An O atom (bonded to 1 In and 2 Ga; 3.51 Å from the defect) at interstitial H (charge +1; as a hydroxyl; nearest metals Ga at 2.4 Å, Zn at 2.6 Å, Ga at 3.2 Å, In at 3.2 Å and Ga at 3.4 Å) in a-InGaZnO4 at a low density of 4.75 g/cm³ was studied in r2SCAN (remark: not checked against measurements; a learned potential made the glass; includes a lasting rearrangement of the glass; without the cell's charged background, about 0.2 eV higher per unit of positive charge; with the core hole its sign may differ), where its O 1s BE shift (initial state only) vs. mean O BE of the defect-free film equals -0.06 eV and its O 1s binding energy shift without final-state effects, relative to the same atom in the absence of the defect equals 0.07 eV.